Simulation summary

amorphous InGaZnO4 with a low mass density of 5.53 g cm⁻³, O atom (bonded to 1 In and 2 Ga; 2.77 Å from the defect) at an O vacancy holding one H (charge -1; as H on metal; the missing O was bonded to 1 Ga and 2 Zn; nearest metals Ga at 1.8 Å, Zn at 2.1 Å, Zn at 2.6 Å, In at 2.9 Å and Ga at 3.1 Å) by HSE06 on r²SCAN geometries (remark: such values missed their lab check; a learned potential made the glass; the structure isn't a minimum in HSE06; it may ionize in a larger cell; metals trap two of the electrons, and in HSE06 such forms are almost never as stable as charge +1; includes a lasting rearrangement of the glass) -> C_Q(¹⁷O) 5.16 MHz